Computed values

With r2SCAN+rVV10, we obtain for the band of the antisymmetric deformation of SiH3 bonded to Si (2 modes per cell) at the reacting site after the step SiH4(g) → SiH3* + H* (at two neighbouring top atoms (bare Si and bare Si)) on Si(111) surface with all other sites capped by H (1.2 nm² cell) (remark: not checked against measurements; this method's intensities are noisy on Si and Ge, and weak ones by twofold or more; the product may have lower forms) an IR band intensity per simulation cell (electric field along the surface normal) of 0.1 km/mol.
Calculations on the band of the rock of CH3 bonded to Si (mixed with the antisymmetric Si-C stretch of CH3 bonded to Si; the 3rd highest in wavenumber of 3 such; one mode per cell) at the reacting site after the step O-H* + SiMe3(NMe2) → O-SiMe2(NMe2)* + CH4 on amorphous SiO2 with 4.1 OH/nm² (1.5 nm² cell) with rev-vdW-DF2 (remark: not checked against measurements; one small patch, and a learned potential made the glass; the product may have lower forms) yield an IR band intensity per simulation cell (electric field along the surface normal) of 0.9 km/mol.